## Tc2FeSi (#31)
r2SCAN meta-GGA results
incompressibility: 230 GPa

## NaSi2N3 (#36)
r2SCAN+rVV10 results
incompressibility: 202 GPa